First-principles data

Calculations on TlAgI2 in #140 with PBEsol yield a min. optical phonon freq. at Γ (imag. as negative) of 20.53 1/cm.
With r²SCAN, we obtain for ordered Ba0.5Sr0.5Cd2As2 in #164 a length of lattice vector a of 4.517 Å, a unit-cell edge length c of 15.19 Å, a crystallographic density D_x of 6.026 g/cc, an average nearest-neighbor distance of 2.846 Å, a shortest Ba–neighbor distance in the first coordination shell of 3.317 Å and a maximum distance from Ba to its first-shell neighbors of 3.317 Å.